Crystal	Space group	Case	Method	Remark	Result
substitutional Mn on the Sc site at the Σ5 (310)[001] symmetric tilt grain boundary in L1₂-ordered Al<sub>3</sub>Sc	-	Sc-site substitution, d = 0.4 Å from the GB plane, GB area per solute 1.06 nm²	r2SCAN	not checked against measurements	segregation energy relative to a substitutional site in bulk Al<sub>3</sub>Sc (negative = favorable segregation) -0.27 eV
low-cristobalite SiO<sub>2</sub>(101) carrying 4.9 single silanol (≡Si–OH) sites per nm²	-	etch step (*NH)(*O)2SiF + HF(g) + NH3(g) → (*NH)(*O)SiF2 + *OH + NH3(g) (HF breaking the Si-O back bond, with NH3 as the proton's relay; NH in place of one of the site's O neighbours), 1.63 nm² slab model	HSE06-D3(BJ)//r2SCAN+rVV10 with a ωB97M-V cluster correction	r2SCAN+rVV10 missed its lab check on barriers; a barrierless path may exist; a lower adsorbed state, with the proton already passed, may exist; the saddle may be that of another motion	activation energy from the adsorbed state 1.05 eV
CHC(O)O* dissociation to CC(O)O* + H* at the (110) surface of molybdenum	-	-	harmonic transition-state theory on optB88-vdW//rev-vdW-DF2	the same calculation in rev-vdW-DF2 missed its lab check on barriers	log10 of the rate constant of the forward reaction in s⁻¹ at 200 °C 4.7; log10 of the rate constant of the forward reaction in s⁻¹ at 300 °C 6.1; log10 of the rate constant of the forward reaction in s⁻¹ at 400 °C 7.0; log10 of the reverse rate coefficient in s⁻¹ per surface site at 300 °C, for unit coverages of the reacting species 4.2
Zr<sub>2</sub>Ni<sub>2</sub>In	P4/mbm, No. 127	r2SCAN-relaxed structure	LAK + Boltzmann transport with a constant mean free path	the same calculation in r2SCAN missed its lab check; so anisotropic that a polycrystal's value can lie far from the mean	effective carrier density derived from the magnitude of the averaged Hall coefficient at 295 K 1.58 ×10²² cm⁻³; Hall mobility per nm of mean free path at 295 K 2.54 cm² V⁻¹ s⁻¹
CH<sub>3</sub>CH<sub>2</sub>CH<sub>2</sub>CH<sub>3</sub>* dissociation to CH<sub>3</sub>CH<sub>2</sub>CH<sub>2</sub>CH<sub>2</sub>* and H* on Mo/Si-terminated t-MoSi<sub>2</sub>(110)	-	-	rev-vdW-DF2	-	d<sub>TS</sub>(C-H), breaking bond 1.74 Å; ν‡ (magnitude of the imaginary frequency, fixed slab) 656 cm⁻¹; q<sub>Bader</sub>(ads) at the TS -0.50 e; ΔZPE‡ (forward) -0.12 eV
gaseous SO2	-	name: sulfur dioxide	binary-encounter-Bethe (BEB) theory on Hartree-Fock orbitals with an ωB97M-V threshold	not checked against measurements	total electron-impact ionization cross section Q<sub>ion</sub>(15 eV) 0.178 Å²; total electron-impact ionization cross section Q<sub>ion</sub>(20 eV) 0.915 Å²; total electron-impact ionization cross section Q<sub>ion</sub>(30 eV) 2.53 Å²; total electron-impact ionization cross section Q<sub>ion</sub>(50 eV) 4.18 Å²; total electron-impact ionization cross section Q<sub>ion</sub>(70 eV) 4.79 Å²; total electron-impact ionization cross section Q<sub>ion</sub>(100 eV) 4.96 Å²
a free-standing (011) film of 8 cation layers cut from polar orthorhombic (Pca21) Hf0.5Zr0.5O2	-	polar axis c, Hf and Zr in alternate planes, at -3% biaxial strain, with 1 × (OH⁻ added on the positive face and H⁺ added on the negative face) per 35 Å² cell	r2SCAN+rVV10	not checked against measurements; sensitive to the arrangement of H	ΔE<sub>vac</sub> (P+ surface minus P− surface) 0.90 eV
asymmetric 90° grain boundary (0 0 -1)/(2 -1 0) in D022 Al3Ti	-	-	PBEsol + Landauer transport	the same calculation in r2SCAN missed its lab check on pure metals' clean boundaries	areal resistance 2.99 fΩ m²; mean reflection coefficient for electrons arriving from the (0 0 -1) grain 59.3 %; mean reflection coefficient for electrons arriving from the (2 -1 0) grain 61.3 %; Landauer conductance per unit area 0.2019 ×10¹⁵ S/m²
Si-Si bond cleavage in Si(SiH<sub>3</sub>)F<sub>2</sub>-SiH<sub>3</sub> (a cluster model of silicon) by HF in aqueous solution	-	3 additional explicit water molecules, 1 M etchant, associative mechanism	PBE0-D3(BJ)/SMD//B3LYP-D4	this method missed its lab check; the change with temperature is unreliable	log10(k<sub>Eyring</sub>/s⁻¹) per bond at 80 °C with 1 mol/L etchant -0.1
gas-phase reaction CH3N(CH3)CH2C(CH3)O → CH3N(CH2)CH3 + CH3CO	-	-	RPBE//PBE0-D3(BJ)	not checked against measurements	enthalpy change for the reaction at 298 K 246.6 kJ/mol
Y-doped antipolar orthorhombic Pbca Hf<sub>0.5</sub>Zr<sub>0.5</sub>O<sub>2</sub> with 6.25% Y on the cation sites and 1.56% charge-compensating O vacancies on the O sites	-	polar-phase (111) in-plane lattice, ε<sub>∥</sub> = 0%, this phase in its lowest-energy epitaxial orientation, single quasirandom Hf<sub>15</sub>Zr<sub>15</sub>Y<sub>2</sub>O<sub>63</sub> supercell	PBEsol	not checked against measurements	energy difference from the polar Pca2_1 film, E − E<sub>film</sub>(Pca2_1) -10.0 meV per formula unit
Ta (tantalum)	Im-3m, No. 229	Ta vacancy at the 1/2⟨111⟩ 71° mixed dislocation, b = 1/2⟨111⟩, line direction ⟨111⟩, slip plane (110), defect spacing of 8.5 Å along the line	r2SCAN on PBEsol geometries	this method missed its lab check	defect–dislocation binding energy, positive for attraction 2.02 eV